Calculated properties

When a hydrogen interstitial defect in sphalerite SeZn (spin state with total moment 1 μB for defect charge 0 and 0 μB for defect charge -1) is calculated with HISS (remark: one charge is never the lowest (negative U); one vibration describes it poorly; such barriers missed their lab check, and real ones can be far lower), the height of the crossing point above the initial-state minimum in the configuration coordinate diagram, electron capture at q = 0 is 0.07 eV, the Marcus barrier for conduction-band electron capture by the 0 charge state is 0.03 eV and the activation barrier for capture of a hole at charge -1, Marcus model is 0.03 eV.
When a Ga vacancy with added H near the interface of Al2SiO5 on GaN(0001) (3.5 Å into the GaN from interface 1, the Ga face, (0001), of GaN against Al2SiO5) is calculated with HISS (remark: one site in one model; a metastable level in HSE06; the same calculation in HSE06 missed its lab check), the ε(0/-1) − E_VBM, GaN is 1.80 eV.
We ran optB86b-vdW on r²SCAN geometries on Ti solute in cubic OsAl intermetallic [Pm-3m] (rich limits from the elemental reference phases or the onset of spontaneous vacancy formation, neglecting secondary compound phases) (remark: the same calculation in r2SCAN missed its lab check) and found that its equilibrium Ea for Al-vacancy-assisted diffusion from the ground-state site, Os-rich is 6.44 eV and its Al-rich equilibrium activation enthalpy of diffusion via V_Al, with its most stable site as the zero of energy is 7.21 eV.
When an O atom (neighbours Ga at 1.86 Å (which has 4 O), Ga at 1.86 Å (4 O), Ga at 1.90 Å (4 O)) in amorphous Ga-Zn oxide (Ga:Zn = 5:1) (defect-free, quenched sample 7, 1 eV broadening, energy scale calibrated to ZnO's measured peak) is calculated with r²SCAN with a full core hole (remark: such values missed their lab check; a learned potential made the glass), the X-ray absorption onset E_onset at the O K edge (0.25 Mb criterion) is 533.21 eV, the intensity-weighted mean energy of the O K-edge absorption (528–548 eV) is 538.78 eV, the O K-edge XAS peak position (1st of 2 peaks) is 535.2 eV and the energy of the 2nd of 2 peaks in the O K-edge XANES is 537.5 eV.
When a C atom (bonded to O and Co, and to 2 Ru and Al of the surface; one of 2 alike) of intact adsorbed dicobalt hexacarbonyl tert-butylacetylene on bare RuAl (110) substrate (adsorbate coverage of 1.00 per nm²) is calculated with r²SCAN on r²SCAN+rVV10 geometries (remark: partly dissociated, with a bond stretched by over 18%; at best metastable, as a reacted form is lower), the C Bader charge (ground state) is 0.41 e, the Q_Bader of C (final state, incl. core-hole charge) is -0.27 e, the extra electrons in the adsorbate's Bader volumes with the core hole relative to the ground state (overestimate of charge transfer) is 1.08 and the highest minus lowest initial-state C 1s core-level shift (CLS) among like atoms is 0.11 eV.
We ran RPBE at r²SCAN's lattice on a vacancy of O next to interstitial H in rutile GeO2 [P42/mnm] (charge +1, C2v symmetry, local vibrational mode: the 3rd highest of 3) (remark: the H fills the vacancy) and found that its harmonic wavenumber is 908 cm⁻¹.
When InSb (F-43m) with Se replacing 3.12% of the Sb atoms (4.5×10²⁰ cm⁻³) (periodic doping, neutral charge state, lattice vectors held at pristine r2SCAN+rVV10 values, SOC off) is calculated with LAK on r²SCAN geometries (remark: the same calculation in HSE06 missed its lab check), the computed change in Eg on adding as many electrons to the undoped host in jellium is -0.005 eV.
When the complex formed by a carbon dopant on an oxygen site and a hydrogen interstitial defect in beta-Ga2O3 (at the O site with 3 Ga neighbors (average distance 1.91 Å), spin moment 0 μB in the +1 charge state and 1 μB in the 0 charge state, with the +1 charge state in a metastable structure) is calculated with r2SCAN (remark: a lower electronic state was found; one charge is never the lowest (negative U); from an extrapolated curve; such values missed their lab check), the Franck–Condon relaxation energy in charge state 0 after a vertical transition from charge state +1 is 3.53 eV.
We ran r²SCAN on r²SCAN+rVV10 geometries on the reaction Zr-O + NH3 → Zr-NH2 + H-O of one molecule with one Zr-O bond in vitreous ZrSiO4 (single representative site, r(Zr–O) = 2.24 Å, 6 O on the attacked Zr, 1 Si + 2 Zr on the leaving O, angles to the bond 106°/129°) (remark: barely checked against measurements; a learned potential made the glass; other bonds change too; probably about 0.2 eV too low, to judge by coupled cluster on molecules; the search is unsure in glasses with a metal; the attacked bond doesn't fully break) and found that its TS energy (relative to the isolated molecule and bare glass) is 2.69 eV.
We ran r²SCAN molecular dynamics on the recoil ejection of HfF from the surface of F-modified a-HfO2 (O → 2 F, 2.5 per nm²), initially bare (single trajectory, 17.18 eV kick to the whole HfF group along the outward normal (2 Hf-O and 2 Hf-F surface bonds, Hf 1.83 Å below the topmost atom), 1.19 nm² cell at 0 K, fragment taken as the kicked atoms with the ligands they carried, less any lost on the way) (remark: a learned potential made the glass) and found that its kinetic energy of the departing fragment along the surface normal at t = 144.86 fs is 3.25 eV and its kinetic energy of the departing fragment along the surface normal at t = 177.14 fs is 2.16 eV.
We ran PBE0-D3(BJ)//ωB97X-D3(BJ) on the gas-phase protolysis WOCl3F + HCl → WOCl4 + HF (remark: the same calculation in ωB97M-V missed its lab check on transition metals' reaction enthalpies) and found that its 298 K reaction enthalpy is 16.0 kJ/mol.
When an O atom (bonded to 1 In and 3 Zn; 3.05 Å from the defect) at an O vacancy holding two H (charge 0; as two H on metals; the missing O was bonded to 4 Zn; nearest metals Zn at 1.8 Å, Zn at 2.1 Å, Zn at 2.4 Å, Zn at 2.8 Å and Ga at 3.4 Å) in amorphous indium gallium zinc oxide with an atomic ratio of In:Ga:Zn = 1:3:6 is calculated with r2SCAN (remark: such values missed their lab check; a learned potential made the glass), the ¹⁷O quadrupolar coupling constant C_Q is -1.66 MHz and the EFG asymmetry parameter η is 0.72.
When Cl substituting for N at the Σ5 (210)[001] symmetric tilt boundary in rocksalt TiN (areal solute density 1/0.80 nm⁻²) is calculated with PBEsol (remark: not checked against measurements; the solute relaxes over 1 Å off that site), the segregation energy at the most stable site, relative to a substitutional site in bulk TiN (negative = favorable segregation) is -2.64 eV.
We ran LC-ωPBE-D3(BJ)/SMD//B3LYP-D4 with no outer waters on the reaction [Pb(C2O4)(H2O)2] + C2O4²⁻ ⇌ [Pb(C2O4)2]²⁻ + 2 H2O in aqueous solution (ligand, in any protonation state: oxalate) (remark: the same calculation in ωB97M-V/SMD missed its lab check; the method's mean absolute error on like measurements is 10.4 log units) and found that its lg K for complex formation at 25 °C is 8.7.
We ran HSE06 on r²SCAN geometries on an O atom (bonded to 2 In and 2 Zn; 3.61 Å from the defect) at interstitial H (charge -1; as a hydroxyl; nearest metals Zn at 2.2 Å, In at 2.5 Å, Zn at 2.5 Å, Zn at 2.6 Å and Zn at 2.7 Å) in amorphous indium-zinc oxide (1:2 In:Zn) (remark: such values missed their lab check; a learned potential made the glass; it may ionize in a larger cell; metals trap two of the electrons, and in HSE06 such forms are almost never as stable as charge +1; includes a lasting rearrangement of the glass; the sign means little, as η is near 1) and found that its ¹⁷O quadrupolar coupling constant C_Q is -1.82 MHz.
When a vanadium dopant on a gallium site in cubic GaP (ground-state structure at each charge state q) is calculated with DD-r²SCAN (remark: not checked against measurements), the defect relaxation volume for q = 0 is 2.4 Å³, the biaxial strain coefficient of the formation energy, (001) plane, tensile strain positive, charge state q = 0 is -16 meV/% and the strain coefficient of the formation energy for uniaxial stress along [110], tension positive, charge state q = 0 is -8 meV/%.
We ran PBE0-D3(BJ)//ωB97X-D3(BJ) on the gas-phase ligand-exchange reaction TiH(CH3)Cl2 + SiH4 → TiH2(CH3)Cl + SiH3Cl (remark: not checked against measurements; the saddle lies below the separated products) and found that its H(TS) − H(separated reactants) at 298 K on the singlet (S = 0) surface is 91.9 kJ/mol.
We ran vdW-DF2 on ruthenocene (RuCp2) on the adsorbate-free Rh(111) surface (non-dissociative adsorption, θ = 1.01 nm⁻²) (remark: the same calculation in r2SCAN+rVV10 missed its lab check; partly dissociated, with a bond stretched by over 18%; at best metastable, as a reacted form is lower in r2SCAN+rVV10) and found that its adsorption energy (negative if bound) is -0.75 eV.
When the reaction Si-N + H2S → Si-SH + H-N of one molecule with one Si-N bond in a-SiOCN (11 at.% H, Si40O40N18C10H14 supercell) (lowest value found among bonds of this type) is calculated with r²SCAN on r²SCAN+rVV10 geometries (remark: the same calculation in r2SCAN+rVV10 missed its lab check on reaction energies; the glass is a bond-switching model), the ΔEr with respect to the isolated gas molecule and the empty glass host (exothermic if < 0) is -0.40 eV.
We ran transition-state theory on r²SCAN+rVV10 on the reaction Ga-O + H2O → Ga-OH + H-O of one molecule with one Ga-O bond in vitreous InGaZnO4 (at one 1.91 Å bond of the attacked GaO5 unit, selected for low transition-state energy, the leaving O bound to 2 Ga and 1 In at 104° and 105° from the bond) (remark: not checked against measurements; a learned potential made the glass; other bonds change too; includes the molecule's move from another atom, where it may react more easily; a higher saddle may lie on the way; no tunnelling or back reaction) and found that its log₁₀(k0/s⁻¹) at 25 °C, with the zero-point term absorbed into the prefactor k0 is 12.7, its log₁₀(k0/s⁻¹) at 400 °C, with the zero-point term absorbed into the prefactor k0 is 13.0 and its log₁₀(k0/s⁻¹) at 900 °C, with the zero-point term absorbed into the prefactor k0 is 13.2.
We ran LDA on r²SCAN+rVV10 geometries on a substrate-free Hf0.5Zr0.5O2 film 5 cation layers thick, cut parallel to the (111) plane of the non-polar Pbcn crystal (indexed with a 4.9 × 5.7 × 5.2 Å unit cell, Hf and Zr alternating plane by plane, lateral cell vectors relaxed, areas per the as-cut cell, unpassivated faces) (remark: not checked against measurements) and found that its E(parent bulk) − E(monoclinic P21/c bulk) is 194.4 meV per cation.
We ran HSE06 on r²SCAN geometries on an H atom (of a hydroxyl; nearest O at 0.976 and 1.81 Å; its O has Zn at 1.91 Å (which has 4 O), In at 2.30 Å (6 O)) at interstitial H (charge +1; as a hydroxyl; nearest metals Zn at 2.4 Å, In at 2.6 Å, In at 2.8 Å, In at 2.9 Å and In at 3.0 Å) in amorphous indium-zinc oxide (2:1 In:Zn) (remark: such values missed their lab check, which had only other elements; a learned potential made the glass; the structure isn't a minimum in HSE06) and found that its NQCC C_Q for ²H is 0.256 MHz and its EFG asymmetry parameter η is 0.09.
We ran PBEsol + non-self-consistent spin-orbit coupling on rescaled r²SCAN geometries on a suspended (0001)-oriented film, 0.87 nm in thickness, of hexagonal tantalum silicide (TaSi2) [P6222] (4-layer slab at 300 K, current in the [11-20] direction) (remark: not checked against measurements) and found that its width-normalised ballistic conductance for a chemical potential shift of -0.2 eV is 6.17 G₀/nm, its width-normalised ballistic conductance for a chemical potential shift of -0.1 eV is 6.12 G₀/nm, its width-normalised ballistic conductance for a chemical potential shift of +0.1 eV is 6.36 G₀/nm and its width-normalised ballistic conductance for a chemical potential shift of +0.2 eV is 6.39 G₀/nm.
We ran r²SCAN+rVV10 on the band of the Zr-O stretch of O bonded to Mo and three Zr (mixed with the Mo-O stretch of O bonded to Mo and three Zr; Zr-O stretch of O bonded to Mo and Zr; one mode per cell) at the reacting site after the step O-H* + MoO2Cl2 → O-MoO2Cl* + HCl on hydroxylated monoclinic ZrO2(-111) (bridging OH density 4.5 nm⁻²) (in-plane cell area of 1.3 nm²) (remark: the product may have lower forms) and found that its d_avg of the bonds involved in the stretching mode is 2.208 Å and its longitudinal Cartesian force constant between the bonded atoms is 2.7 eV/Å².
When Hf-substituted wurtzite ZnO (cation-site fraction 4.17%) with compensating cation vacancies (cation-site fraction 4.17%) (unstressed, one Zn44Hf2O48 SQS, uniform polarity inversion across the flat-layer hexagonal state) is calculated with r2SCAN (remark: the same calculation in r2SCAN+rVV10 missed its lab check; real films switch at far lower fields), the intrinsic coercive field for forward switching, from the steepest slope of the energy path is 12.6 MV/cm and the ideal coercive field from the steepest point of the switching energy profile, backward is 12.3 MV/cm.
We ran HISS on K on Al's site in wurtzite AlN [P63mc] (net spin 1 μB at charge +1 and 0 μB at charge 0) (remark: the spin is unsure; may be a broken-symmetry spin state; this method missed its lab check) and found that its (+/0) level relative to the valence band maximum is 1.66 eV and its (+/0) level's depth below the conduction band minimum is 4.96 eV.
When diamond (Fd-3m) with In on 1.56% of the C sites (2.8×10²¹ cm⁻³) (periodic array of neutral dopants, at the undoped r2SCAN lattice, no spin-orbit coupling) is calculated with HSE06 on r²SCAN geometries (remark: not checked against measurements), the net magnetic moment per dopant is 1 μ_B, the In local moment is 0.19 μ_B and the magnetic moment on the neighbours of In is 0.38 μ_B.
When He trapped at a vacancy in Co [Fm-3m] (ferromagnetic, He next to 12 Co, including the vacancy's formation, He taken from He gas) is calculated with r²SCAN on rescaled RPBE geometries (remark: not checked against measurements; this functional tends to overestimate metals' moments), the energy of solution ΔE_sol (ZPE not included) is 3.79 eV and the ZPE-corrected solution energy (ZPE from RPBE) is 3.86 eV.
When outward hopping of O atoms at the TiSi(210) surface with Si/Ti termination (axes b < c < a, the most weakly bound atom of an adsorbed layer of 10.3 O atoms/nm² (10 per cell), with the others left on the surface, from its most stable site 2.15 to 4.3 Å deep to that up to 2.15 Å deep) is calculated with rev-vdW-DF2 + harmonic transition-state theory (remark: not checked against measurements), the log₁₀ rate constant (s⁻¹) at 200 °C is 5.5, the log₁₀ rate constant (s⁻¹) at 300 °C is 6.7 and the log₁₀ rate constant (s⁻¹) at 400 °C is 7.6.
When iridium diffusing by the vacancy mechanism in cubic hafnium carbide (HfC) [Fm-3m] (on the Hf sublattice, in a pair with one Hf vacancy) is calculated with r2SCAN (remark: this method missed its lab check), the extrinsic diffusion activation energy (fixed vacancy concentration) is 4.24 eV.
We ran HSE06 ΔSCF on r²SCAN geometries on S on Si's site next to interstitial Ni in diamond cubic Si [Fd-3m] (charge +2, atom: Ni with 1 S at 2.16 Å and 5 Si at 2.26 to 2.57 Å, part of the defect) (remark: such values missed their lab check, which had only other elements; one k-point can split like atoms by about 0.3 eV) and found that its Ni 2p BE shift referenced to the Ni_i defect with charge 0 is 1.11 eV.
We ran RPBE ΔSCF on r²SCAN+rVV10 geometries on a C atom (bonded to 2 H, C and Si) of intact adsorbed (3-aminopropyl)triethoxysilane on Ru(0001), with a full layer of H in fcc hollows (coverage 0.63 per nm²) (remark: not checked against measurements; at best metastable, as a reacted form is lower; the hole is probably overscreened in this small cell) and found that its core-level C 1s binding-energy shift (relative to C bonded to 2 H, C and Si in gaseous APTES, after adding the adsorbate-free surface's work function) is 0.06 eV.